Simulation summary

With G₀W₀@r2SCAN, before the exciton, we obtain for Zn2SrN2 [No. 164] a calculated Eg (G0W0, no excitonic correction) of 1.65 eV.

Calculations on Hf2CoCuGe2 [Pmc21] (no spin) with r²SCAN yield a formation energy of -0.57 eV/atom.

With r²SCAN, we obtain for Ga2Fe3Mn3 [No. 47] a bulk elastic modulus of 121 GPa.

With r²SCAN, we obtain for Cu4MgY [No. 216] a bulk elastic modulus of 103 GPa.

Calculations on a (1 0 0) slab of half-Heusler NiMgSb (no spin) with r²SCAN yield a vacuum work function of 4.05 eV.

With r2SCAN+rVV10, we obtain for a (1 1 1) slab of SnCu2Th2 [No. 127] a vacuum work function of 3.43 eV.

With GGA-PBEsol, we obtain for Ni3Nb3C [No. 227] (temperature: 300) (remark: without scattering by electrons; metallic, and in good metals electrons carry most of the heat; the lattice part leaves out scattering by electrons, so may be too high) a largest principal value of the PBEsol BTE lattice thermal conductivity tensor at 300 K of 3.63 W m⁻¹ K⁻¹, an average κL at 300 K without isotope scattering (PBEsol, phonon BTE) of 3.68 W m⁻¹ K⁻¹, a PBEsol lattice thermal conductivity κa at T = 300 K from the Peierls–Boltzmann equation of 3.63 W m⁻¹ K⁻¹, a b-axis lattice thermal conductivity κ_lat at 300 K (PBEsol, phonon BTE) of 3.63 W m⁻¹ K⁻¹ and a κL along the c axis at 300 K from the phonon BTE with PBEsol of 3.63 W m⁻¹ K⁻¹.

Calculations on MgPt2Ge [P63/mmc] (start: HSE06) with G₀W₀@HSE06 with spin-orbit coupling yield a G0W0 class margin of 0.07 eV.

Calculations on Ti6ZnN4 [No. 194] with r²SCAN yield a crystallographic density Dx of 5.34 g/cm³, a crystal binding energy relative to isolated atoms of 5.95 eV/atom and a DOS at the Fermi level of 0.676 per eV per atom.

With r2SCAN+U, we obtain for Ru3Sr2O8 [No. 12] an atomic volume of 13.9 Å³/atom.

With r²SCAN, we obtain for the (100) surface of Ca3Al2O6 [I4/mmm] a surface energy per unit area of 1.12 J/m2.

With r²SCAN, we obtain for Zn2TeS [Cm] a formation energy of -0.72 eV/atom.

With r2SCAN+rVV10, we obtain for arsenopyrite-type RuSbTe a magnetic moment per atom of 0.00 Bohr magnetons per atom.

Calculations on Ti2AlB2 [Cmmm] with r²SCAN yield a shear modulus G of 158.9 GPa and a Young's modulus of 368 GPa.

With r²SCAN, we obtain for a (1 0 1) slab of Ni2Co2MgY [No. 44] a surface energy per unit area of 1.78 J/m2.

With r²SCAN, we obtain for Zr2ScN3 [No. 71] a shear modulus G of 173 GPa and a Young's modulus of 420 GPa.

With r²SCAN, we obtain for a (1 0 1) slab of Hg2Ag7Mg3 [No. 12] a vacuum work function of 4.29 eV.

With r²SCAN, we obtain for a (2 1 0) slab of CoMoSi [No. 62] a surface energy per unit area of 2.47 J/m2.

Calculations on a (5 0 -1) slab of GaCo2Fe8 [No. 12] with r²SCAN yield a vacuum work function of 3.87 eV.

Calculations on Hf7SiO16 [No. 1] with r²SCAN yield a crystallographic density Dx of 9.46 g/cm³, an E_compound − E_competing phases of 96 meV atom⁻¹ and a crystal binding energy relative to isolated atoms of 7.56 eV/atom.

With r2SCAN+U, we obtain for MnMgF5 [No. 2] a formation energy of -3.20 eV/atom.

Measurements on Y2S3 (monoclinic, P21/m) find a band gap of 2.58 eV. Calculations on Y2S3 [No. 167] with HSE06 yield a calculated energy band gap of 3.44 eV.

Calculations on Al2Ta3C [No. 213] with r²SCAN yield a magnetic moment per atom of 0.00 Bohr magnetons per atom.

With r²SCAN, we obtain for ZnAl2S4 [Fd-3m] a magnetic moment per atom of 0.00 Bohr magnetons per atom.

With r2SCAN+U+rVV10, we obtain for ilmenite-type TiZnO3 [No. 148] a magnetic moment per atom of 0.00 Bohr magnetons per atom.

With r²SCAN, we obtain for Ba3Ru2O7 [I4/mmm] a crystallographic density Dx of 6.99 g/cm³, an E_compound − E_competing phases of 10 meV atom⁻¹, a crystal binding energy relative to isolated atoms of 5.41 eV/atom and a DOS at the Fermi level of 0.17 per eV per atom.

With r²SCAN, we obtain for ZrHf2O [No. 9] a formation energy of -1.48 eV/atom.

With HSE06, we obtain for GaNaP [No. 164] a calculated energy band gap of 0.00 eV.

Calculations on In2SiTe [No. 122] with r²SCAN yield a magnetic moment per atom of 0.00 Bohr magnetons per atom.

With r2SCAN+rVV10, we obtain for BeHg3Te4 [No. 215] a crystallographic density Dx of 7.46 g/cm³, an E_compound − E_competing phases of 28 meV atom⁻¹ and a crystal binding energy relative to isolated atoms of 2.22 eV/atom.

Calculations on CdAg2SiTe3Se [No. 1] with r2SCAN+rVV10 yield a crystallographic density Dx of 5.76 g/cm³, an E_compound − E_competing phases of 33 meV atom⁻¹ and a crystal binding energy relative to isolated atoms of 3.08 eV/atom.

Calculations on the (111) surface of LiZnN [F-43m] with r²SCAN (remark: may be polar) yield a surface energy per unit area of 1.15 J/m2.